DFT results

Q: What does DFT-r2SCAN give for Sc3Ni3Ga [Cmcm, orthorhombic]?
A: The mass that the first step takes up as H2 is 0.53 %.

Q: What does DFT-r2SCAN give for Sc2Ni2Sn [Cmmm, orthorhombic]?
A: The mass that the first step takes up as H2 is 0.41 %.